First-principles data

bare Si0.5Ge0.5(100) in the p(2×2) buckled-dimer reconstruction, Hf atom (bonded to 4 Cl, and to 2 Ge of the surface) of intact adsorbed HfCl4, coverage 0.82 × 10¹⁴ cm⁻² / HSE06 ΔSCF on r2SCAN+rVV10 geometries (remark: its lab check passed, but had no case like this; one random arrangement of the alloy; its calibration, in a metal, may not carry over; less sure, as electrons probably drifted into a level that the hole pulls down; less sure for a transition metal in a compound) / core-level Hf 4f7/2 binding energy (from the vacuum level of the adsorbate-free surface, calibrated to one measured line) 22.11 eV
clean (001)-oriented monoclinic HfO2 surface, surface Hf atom (bonded to 6 O; 0.9 Å below the adsorbate-free surface's top heavy atom) beside reacted Cl2 (split into Cl (on Hf) and Cl (on O)), coverage 0.95 × 10¹⁴ cm⁻² / r2SCAN ΔSCF on r2SCAN+rVV10 geometries (remark: its lab check passed, but had no case like this; the surface is metastable, as it has a lower form; its calibration, in a metal, may not carry over; other products may be lower; less sure for a transition metal in a compound) / core-level Hf 4f7/2 binding energy (from the vacuum level of the adsorbate-free surface, calibrated to one measured line) 22.01 eV
a-SiO2 (4.1 F/nm²), Hf atom (bonded to 4 N, and to O of the surface) of intact adsorbed Hf(NEt2)4, coverage 0.69 × 10¹⁴ cm⁻² / HSE06 ΔSCF on r2SCAN+rVV10 geometries (remark: its lab check passed, but had no case like this; one small patch, and a learned potential made the glass; the surface is metastable, as it has a lower form; its calibration, in a metal, may not carry over; less sure for a transition metal in a compound) / core-level Hf 4f7/2 binding energy (from the vacuum level of the adsorbate-free surface, calibrated to one measured line) 21.19 eV
pristine Al(111), Hf atom (bonded to 3 N and 5 C) of intact adsorbed HfCp(NMe2)3, coverage 0.91 × 10¹⁴ cm⁻² / r2SCAN ΔSCF on r2SCAN+rVV10 geometries (remark: its lab check passed, but had no case like this; its calibration, in a metal, may not carry over; the hole is probably overscreened in this small cell; a charge-transfer final state, so the main line may lie higher; less sure for a transition metal in a compound) / core-level Hf 4f7/2 binding energy (from the Fermi level, calibrated to one measured line) 16.55 eV
hydroxylated α-Al2O3(0001) surface with 5.1 terminal and 5.1 bridging OH groups per nm², Hf atom (in C9H24HfN3; bonded to 3 N, and to O of the surface) of the adsorbed product of the step O-H* + Hf(NEtMe)4 → O-Hf(NEtMe)3* + HNEtMe, coverage 0.73 × 10¹⁴ cm⁻² / r2SCAN ΔSCF on r2SCAN+rVV10 geometries (remark: its lab check passed, but had no case like this; its calibration, in a metal, may not carry over; the product may have lower forms; less sure for a transition metal in a compound) / core-level Hf 4f7/2 binding energy (from the vacuum level of the adsorbate-free surface, calibrated to one measured line) 19.94 eV
Ru(0001), with a quarter layer of O in hcp hollows (2×2), Hf atom (in C13H17HfO; bonded to O and 10 C, and to O of the surface) of reacted Hf(MeCp)2Me(OMe) (split into C13H17HfO (on O) and CH3 (on Ru)), coverage 0.57 per nm² / RPBE ΔSCF on r2SCAN+rVV10 geometries (remark: its lab check passed, but had no case like this; its calibration, in a metal, may not carry over; other products may be lower; less sure for a transition metal in a compound) / core-level Hf 4f7/2 binding energy (from the Fermi level, calibrated to one measured line) 15.96 eV
pristine (110) facet of rutile-type TiO2, Hf atom (in C6H18HfN3; bonded to 3 N, and to 3 O of the surface) of reacted Hf(NMe2)4 (split into C6H18HfN3 (on O and Ti) and C2H6N (on Ti)), coverage 0.87 × 10¹⁴ cm⁻² / HSE06 ΔSCF on r2SCAN+rVV10 geometries (remark: its lab check passed, but had no case like this; its calibration, in a metal, may not carry over; other products may be lower; less sure for a transition metal in a compound) / core-level Hf 4f7/2 binding energy (from the vacuum level of the adsorbate-free surface, calibrated to one measured line) 22.09 eV
pristine Mo(110), Hf atom (bonded to 4 O, and to Mo of the surface) of intact adsorbed Hf(OtBu)4, coverage 0.65 × 10¹⁴ cm⁻² / RPBE ΔSCF on r2SCAN+rVV10 geometries (remark: its lab check passed, but had no case like this; its calibration, in a metal, may not carry over; less sure for a transition metal in a compound) / core-level Hf 4f7/2 binding energy (from the Fermi level, calibrated to one measured line) 15.06 eV